Compound & System & Functional & Remark & Built-in potential V$_{bi}$ (n-type Schottky barrier at the top electrode minus that at the bottom, at D = 0) [V] \\
\hline
wurtzite Al$_{0.67}$Sc$_{0.33}$N(0001) thin-film capacitor with its top and bottom Pt(111) electrodes shorted together & 8 cation planes thick, ordered alloy with zigzag chains of the rarer cation, fcc Pt strained to fit the film, abrupt single-domain model, with 1/3 N removed for each outermost cation at its top interface & r²SCAN+rVV10 & not checked against measurements; such voltages were far off in lab checks, mostly with the wrong sign & -0.99 \\